First-principles data

| Crystal | Case | Functional | Remark | Result |
|---|---|---|---|---|
| near-interface oxygen vacancy in a-Al2O3/a-InGaZnO4 | 5.1 Å into the amorphous Al2O3 from interface 2, at a site bonded to 3 Al | HSE06 | one site in one model; this method missed its lab check | A_iso(27Al) of the atom with the highest spin population, q = +1 588.8 MHz |
| an O vacancy with added 2 H near the interface of amorphous Al2O3 on amorphous SiO2 | 0.6 Å into the amorphous Al2O3 from interface 1 | HSE06 | one site in one model; this method missed its lab check | A_iso(27Al) of the atom with the highest spin population, q = +1 735.3 MHz |
| an O vacancy near the interface of amorphous ZrO2 on amorphous Al2O3 | 1.1 Å into the amorphous Al2O3 from interface 2, at a site bonded to 2 Al + 1 Zr | HSE06 | one site in one model; this method missed its lab check | A_iso(27Al) of the atom with the highest spin population, q = +1 167.8 MHz |
| near-interface nitrogen vacancy in a-Al2O3/a-Si3N4 | 0.2 Å into the amorphous Si3N4 from interface 2, at a site bonded to 2 Al + 2 Si | HSE06 | one site in one model; the defect moves or rebonds away from this site; this method missed its lab check | A_iso(27Al) of the atom with the highest spin population, q = +2 316.6 MHz |